Relaxed structures from a DFT study of these cases:
- a Si dangling bond (backed by two N and one O) with As in place of the Si near the interface of Si4O5N2 on Si(001)
- a Si dangling bond (backed by two N and one O) near the interface of Si4O5N2 on Si(001)

They can include metastable forms and reference structures, such as a clean host or a free molecule. Learned potentials proposed many of the starting structures, and made any amorphous part.

A periodic cell (AsH5N22O54Si153, charge -2), relaxed in HSE06:
235
Lattice="11.5491 0 0 0 11.5491 0 -0.5436 -0.5228 28.8671" pbc="T T T"
O 10.909 7.235 0.16
O 0.397 11.322 0.331
O 3.304 11.286 0.369
Si 10.304 11.396 0.527
Si 9.3 3.803 0.579
O 5.151 5.988 0.637
Si 2.2 3.542 0.67
Si 4.562 7.49 0.706
Si 4.938 11.187 0.699
Si 5.179 3.261 0.845
Si 9.47 7.406 1
Si 2.265 7.554 1.059
Si 1.843 11.325 1.153
Si 9.563 1.764 1.835
O 5.541 8.033 1.888
Si 9.546 9.546 1.964
Si 5.464 5.199 2.078
Si 1.787 5.494 2.055
Si 5.479 1.431 2.151
Si 1.839 1.812 2.245
Si 9.374 5.483 2.236
Si 1.808 9.398 2.409
Si 5.514 9.616 2.352
Si 7.579 1.709 3.27
Si 11.354 1.848 3.424
Si 11.392 5.54 3.444
Si 7.39 5.583 3.434
Si 7.618 9.628 3.405
Si 3.638 5.54 3.533
Si 11.322 9.438 3.529
Si 3.696 1.712 3.644
Si 3.667 9.54 3.782
Si 7.497 7.592 4.72
Si 7.581 -0.078 4.822
Si 7.489 3.633 4.75
Si 11.341 7.483 4.827
Si 11.354 11.438 4.791
Si 3.69 3.67 4.935
Si 11.369 3.691 4.875
Si 3.68 7.489 4.903
Si 3.631 11.441 5.066
Si 9.47 -0.108 6.201
Si 1.736 3.68 6.249
Si 5.637 3.673 6.228
Si 9.405 3.695 6.175
Si 1.718 7.527 6.204
Si 9.399 7.526 6.153
Si 5.633 7.552 6.191
Si 5.653 11.428 6.22
Si 1.655 11.434 6.26
Si 9.412 5.627 7.548
Si 1.699 9.477 7.536
Si 5.606 9.487 7.542
Si 9.434 9.48 7.513
Si 1.711 1.78 7.618
Si 5.616 1.768 7.594
Si 9.445 1.792 7.577
Si 1.732 5.625 7.587
Si 5.637 5.629 7.557
Si 3.669 1.763 8.919
Si 7.524 1.77 8.942
Si 3.687 5.649 8.919
Si 7.522 5.645 8.949
Si 11.345 5.64 8.931
Si 3.641 9.512 8.863
Si 7.52 9.507 8.9
Si 11.35 9.5 8.903
Si 11.354 1.789 8.963
Si 3.649 7.62 10.246
Si 3.652 -0.155 10.28
Si -0.182 -0.147 10.315
Si 7.505 -0.146 10.313
Si -0.18 3.709 10.295
Si 3.676 3.692 10.255
Si 7.508 3.697 10.268
Si -0.178 7.604 10.267
Si 7.51 7.607 10.268
Si 1.767 3.683 11.63
Si 5.587 3.705 11.621
Si 9.425 3.67 11.602
Si 1.745 7.596 11.646
Si 5.565 7.688 11.602
Si 9.446 7.658 11.595
Si 1.761 -0.146 11.682
Si 5.553 -0.133 11.662
Si 9.437 -0.131 11.664
Si 5.502 5.718 12.83
Si 9.445 5.668 12.784
Si 1.758 5.624 12.942
Si 5.552 1.789 13.016
Si 9.428 1.783 13.029
Si 1.757 1.783 13.051
Si 1.799 9.495 13.079
Si 9.44 9.53 13.062
Si 5.608 9.551 13.105
Si 7.488 5.814 13.998
Si -0.246 5.532 14.164
Si 3.68 5.679 14.322
Si -0.192 1.738 14.393
Si 7.478 1.755 14.369
Si -0.164 9.492 14.392
Si 3.673 1.851 14.45
Si 3.711 9.498 14.525
Si 7.555 9.659 14.503
Si 7.303 3.907 15.243
Si -0.145 7.428 15.494
Si 7.506 7.569 15.556
Si 11.237 3.699 15.674
Si -0.151 -0.165 15.816
Si 3.761 -0.065 15.818
Si 3.586 3.831 15.799
Si 3.731 7.502 15.852
Si 7.639 0.014 16.038
Si 9.068 3.913 16.673
Si 9.466 7.112 16.734
Si 5.63 4.465 16.8
Si 5.775 6.819 16.94
Si 1.668 6.941 16.888
Si 1.789 0.252 17.035
H 1.761 1.748 16.97
Si 1.567 4.444 16.952
Si 5.615 0.007 17.313
N 9.297 5.462 17.386
Si 9.706 0.029 17.477
O 8.355 2.744 17.642
O 1.407 7.901 18.203
O 5.364 10.16 18.199
O 6.168 3.983 18.294
N 5.73 1.364 18.382
O 1.361 3.784 18.408
N 9.726 7.685 18.36
O 9.471 10.282 18.425
Si 6.969 2.586 18.522
O 6.303 7.02 18.486
O 10.276 1.148 18.558
Si 9.69 6.067 18.919
Si 1.906 0.046 19.388
Si 9.389 8.987 19.385
O 11.12 5.579 19.453
O 3.442 8.746 19.554
Si 4.446 10.032 19.555
N 3.604 -0.02 19.665
Si 4.493 1.521 19.744
N 3.53 2.829 19.726
Si 1.837 8.447 19.662
Si 1.939 3.139 19.804
Si 7.148 7.111 19.869
N 1.09 1.533 19.967
O 7.577 2.314 19.989
N 7.817 8.706 20.007
N 1.218 10.06 20.03
Si 10.933 1.361 20.053
N 8.492 5.977 20.112
O 1.373 7.188 20.659
O 10.399 9.07 20.7
O 7.62 -0.286 20.829
Si 0.487 5.762 20.776
O 5.45 9.754 20.8
O 10.648 0.035 20.932
O 10.229 2.541 20.921
O 1.391 4.392 20.862
H 6.152 6.892 20.922
Si 7.124 1.244 21.133
Si 7.049 9.779 21.078
N 5.453 1.353 21.199
Si -0.071 10.224 21.152
Si 9.046 5.68 21.706
N 10.782 5.908 22.016
O 8.68 4.189 22.199
Si 9.296 2.703 22.25
O 8.039 1.697 22.39
As 4.638 0.353 22.517
O 8.106 6.689 22.567
O 7.333 9.255 22.602
O 0.539 10.321 22.669
Si 7.23 7.81 23.317
O 5.64 7.435 23.39
O 10.153 2.459 23.596
O 4.163 1.705 23.711
H 1.357 4.834 23.687
Si 10.967 6.155 23.709
O 10.78 7.731 24.093
Si 0.978 10.849 24.161
H 7.062 4.367 24.319
N 0.858 5.447 24.317
O 2.456 -0.108 24.439
O 3.232 8.064 24.382
O 9.657 5.523 24.453
O -0.011 0.494 24.603
Si 4.715 7.487 24.715
Si 10.46 1.634 24.94
N 7.825 7.727 24.929
Si 3.576 0.945 25.001
N 0.868 9.449 25.149
N 7.118 4.92 25.162
Si 8.386 6.063 25.301
O 4.62 5.991 25.375
Si 10.898 8.723 25.369
O 9.775 9.876 25.487
O 9.183 0.888 25.611
Si 2.193 8.478 25.579
O 4.778 0.086 25.669
N 5.377 8.568 25.877
O 10.998 2.71 26.011
Si 1.347 5.523 25.967
O 3.009 1.952 26.141
Si 7.056 8.793 26.062
N 7.261 10.514 26.091
Si 5.747 5.104 26.166
O 1.804 7.049 26.244
Si 8.889 10.992 26.275
O 2.486 4.465 26.413
O 10.883 7.874 26.74
O 2.96 9.332 26.707
Si 5.917 -0.164 26.774
N 5.105 3.638 26.808
N 8.871 6.116 26.931
Si 3.404 3.269 27.018
N -0.004 5.212 26.998
Si 4.451 9.041 27.231
O 6.459 1.24 27.376
Si -0.402 3.575 27.354
O 6.304 5.98 27.427
Si 10.455 6.465 27.422
O 7.467 8.328 27.569
Si 7.636 6.744 27.944
O 9.232 11.013 27.865
Si 6.066 2.718 27.955
N 5.137 10.425 28.004
O 0.715 2.821 28.23
O 9.882 3.564 28.327
O 4.351 7.817 28.26
O 7.428 3.392 28.5
H 1.211 7.266 28.567
N 3.188 2.977 28.739

A periodic cell (AsH5N22O54Si153, charge -3, net moment 1 μB), relaxed in HSE06:
235
Lattice="11.5491 0 0 0 11.5491 0 -0.5436 -0.5228 28.8671" pbc="T T T"
O 10.91 7.234 0.158
O 0.41 11.31 0.298
O 3.305 11.278 0.347
Si 10.32 11.392 0.53
Si 9.301 3.793 0.583
O 5.154 5.983 0.628
Si 2.207 3.54 0.676
Si 4.562 7.483 0.699
Si 4.936 11.187 0.703
Si 5.185 3.258 0.852
Si 9.474 7.405 1.012
Si 2.268 7.547 1.063
Si 1.847 11.319 1.142
Si 9.566 1.753 1.829
O 5.558 8.039 1.855
Si 9.551 9.548 1.965
Si 5.484 1.425 2.147
Si 5.469 5.196 2.076
Si 1.788 5.486 2.055
Si 1.84 1.805 2.236
Si 9.374 5.474 2.235
Si 5.524 9.614 2.346
Si 1.813 9.396 2.407
Si 7.584 1.709 3.257
Si 11.357 1.841 3.416
Si 11.392 5.539 3.441
Si 7.391 5.581 3.433
Si 7.624 9.625 3.403
Si 3.642 5.536 3.529
Si 11.328 9.434 3.531
Si 3.698 1.711 3.636
Si 3.676 9.534 3.776
Si 7.502 7.589 4.725
Si 7.588 -0.077 4.818
Si 7.482 3.629 4.752
Si 11.341 7.479 4.833
Si 11.359 11.434 4.793
Si 3.689 3.667 4.934
Si 11.367 3.686 4.871
Si 3.68 7.486 4.906
Si 3.64 11.437 5.06
Si 9.474 -0.111 6.2
Si 1.734 3.681 6.247
Si 5.634 3.678 6.231
Si 9.402 3.694 6.171
Si 1.718 7.527 6.207
Si 9.401 7.525 6.159
Si 5.636 7.552 6.193
Si 5.66 11.428 6.219
Si 1.664 11.429 6.258
Si 9.415 5.623 7.544
Si 1.702 9.474 7.537
Si 5.607 9.488 7.541
Si 9.434 9.479 7.511
Si 1.713 1.779 7.612
Si 5.614 1.769 7.591
Si 9.444 1.792 7.571
Si 1.729 5.624 7.585
Si 5.63 5.629 7.557
Si 3.669 1.764 8.919
Si 7.524 1.772 8.937
Si 7.523 5.645 8.945
Si 11.345 5.64 8.932
Si 3.684 5.653 8.922
Si 3.644 9.511 8.868
Si 7.522 9.509 8.9
Si 11.35 9.502 8.903
Si 11.353 1.788 8.958
Si 3.65 -0.153 10.284
Si -0.187 -0.145 10.315
Si 7.502 -0.145 10.313
Si -0.177 3.708 10.295
Si 3.675 3.693 10.256
Si 7.508 3.697 10.266
Si -0.18 7.606 10.268
Si 3.646 7.62 10.255
Si 7.51 7.607 10.268
Si 1.767 3.683 11.63
Si 5.587 3.708 11.618
Si 9.425 3.67 11.601
Si 1.742 7.601 11.645
Si 5.566 7.69 11.601
Si 9.445 7.662 11.595
Si 1.756 -0.142 11.681
Si 5.551 -0.13 11.66
Si 9.434 -0.127 11.664
Si 5.503 5.72 12.829
Si 9.446 5.67 12.782
Si 1.754 5.628 12.939
Si 5.549 1.792 13.012
Si 9.426 1.784 13.032
Si 1.755 1.784 13.052
Si 1.795 9.499 13.075
Si 9.436 9.535 13.063
Si 5.606 9.555 13.103
Si 7.489 5.816 14
Si -0.247 5.534 14.168
Si 3.678 5.688 14.319
Si -0.192 1.742 14.399
Si 7.473 1.76 14.37
Si 3.673 1.856 14.449
Si -0.165 9.494 14.393
Si 3.706 9.502 14.523
Si 7.549 9.661 14.506
Si 7.3 3.91 15.246
Si -0.147 7.432 15.495
Si 7.503 7.571 15.558
Si 11.236 3.702 15.682
Si -0.153 -0.165 15.821
Si 3.761 -0.06 15.817
Si 3.582 3.838 15.791
Si 3.727 7.508 15.851
Si 7.637 0.015 16.038
Si 9.064 3.914 16.674
Si 9.464 7.115 16.731
Si 5.622 4.472 16.793
Si 5.77 6.82 16.936
Si 1.667 6.943 16.884
Si 1.791 0.257 17.037
H 1.758 1.753 16.997
Si 1.57 4.452 16.951
Si 5.613 0.008 17.313
N 9.291 5.464 17.39
Si 9.704 0.032 17.474
O 8.349 2.752 17.66
O 1.407 7.902 18.208
O 5.354 10.166 18.213
O 6.148 3.984 18.296
N 5.725 1.358 18.405
O 1.391 3.796 18.418
N 9.729 7.685 18.365
O 9.472 10.29 18.438
Si 6.957 2.595 18.522
O 6.297 7.02 18.49
O 10.269 1.151 18.566
Si 9.69 6.066 18.917
Si 1.902 0.048 19.386
Si 9.391 8.988 19.382
O 11.117 5.572 19.457
O 3.439 8.746 19.575
Si 4.441 10.031 19.565
N 3.598 -0.022 19.708
Si 1.831 8.446 19.663
Si 4.494 1.516 19.752
N 3.533 2.823 19.78
Si 1.942 3.142 19.815
Si 7.147 7.107 19.865
N 1.087 1.536 19.975
O 7.554 2.333 20.001
N 7.817 8.705 20.006
N 1.212 10.06 20.034
Si 10.93 1.364 20.054
N 8.492 5.976 20.113
O 1.368 7.188 20.665
O 10.393 9.073 20.708
O 7.613 -0.284 20.839
Si 0.483 5.761 20.779
O 5.448 9.761 20.814
O 10.645 0.04 20.94
O 10.222 2.542 20.924
O 1.389 4.392 20.875
H 6.157 6.894 20.924
Si 7.128 1.249 21.13
Si 7.051 9.772 21.074
N 5.451 1.34 21.227
Si -0.076 10.227 21.152
Si 9.045 5.682 21.706
N 10.779 5.907 22.018
O 8.676 4.191 22.205
Si 9.294 2.705 22.256
O 8.034 1.698 22.394
As 4.604 0.366 22.517
O 8.107 6.696 22.563
O 7.328 9.261 22.604
O 0.539 10.327 22.669
Si 7.231 7.812 23.319
O 5.641 7.436 23.386
O 10.152 2.454 23.598
O 4.163 1.693 23.704
H 1.36 4.841 23.681
Si 10.966 6.155 23.71
O 10.781 7.733 24.089
Si 0.972 10.848 24.164
H 7.066 4.374 24.312
N 0.857 5.447 24.315
O 2.457 -0.104 24.419
O 3.233 8.06 24.373
O 9.655 5.525 24.451
O -0.006 0.498 24.609
Si 4.717 7.484 24.714
Si 10.459 1.635 24.948
N 7.827 7.728 24.927
Si 3.573 0.937 25.012
N 0.87 9.447 25.145
N 7.119 4.923 25.158
Si 8.387 6.065 25.306
O 4.624 5.987 25.368
Si 10.898 8.722 25.369
O 9.779 9.878 25.48
O 4.788 0.079 25.647
O 9.181 0.882 25.606
Si 2.196 8.475 25.573
N 5.376 8.568 25.871
O 10.995 2.713 26.012
Si 1.348 5.52 25.968
O 3.013 1.954 26.133
Si 7.055 8.79 26.064
N 7.262 10.511 26.083
Si 5.75 5.101 26.168
O 1.808 7.047 26.235
Si 8.89 10.987 26.28
O 2.49 4.46 26.4
O 10.886 7.87 26.735
O 2.964 9.34 26.688
Si 5.918 -0.17 26.776
N 5.108 3.636 26.801
N 8.873 6.12 26.93
Si 3.408 3.272 27.025
N -0.003 5.211 26.994
Si 4.449 9.037 27.229
O 6.453 1.24 27.358
Si -0.396 3.574 27.362
O 6.309 5.983 27.42
Si 10.458 6.464 27.426
O 7.467 8.327 27.567
O 9.235 11.006 27.863
Si 6.068 2.714 27.959
Si 7.641 6.743 27.954
N 5.135 10.421 27.996
O 0.735 2.825 28.216
O 4.335 7.8 28.236
O 9.888 3.561 28.329
O 7.442 3.385 28.473
H 1.216 7.264 28.569
N 3.195 2.974 28.734
